DFT results

| formula | system | functional | remark | energy change on ligand uptake [eV] |
|---|---|---|---|---|
| clean wurtzite ZnO(10-10) surface | reaction ZnCl2* + PEt3(g) → ZnCl2(PEt3)* at a top Zn atom (originally bonded to 3 O), 1.34 nm² slab cell | ωB97M-V//r2SCAN+rVV10 | not checked against measurements; a state may be metastable | -1.65 |